DFT results

At the HSE06 (partly with r2SCAN force constants) + T-matrix and Boltzmann transport level, Mg on C's site in 4H-SiC (space group P63mc) (4H polytype, quasi-cubic (k) C site, neutral, Mg relaxed off the site, like an interstitial beside a vacancy, averaged over directions) (remark: the same calculation in r2SCAN missed its lab check; from a small supercell, whose images affect the defect strongly) shows a κL at 300 K with 1 × 10¹⁷ defects/cm³ of 469 W/m·K, a lattice thermal conductivity at 300 K for a defect concentration of 1 × 10¹⁸ cm⁻³ of 449 W/m·K, a lattice heat conductivity for 1 × 10¹⁹ defects per cubic centimeter at 300 K of 341 W/m·K and a κ_latt(300 K) at a defect concentration of 1×10²⁰ cm⁻³ of 168 W/m·K.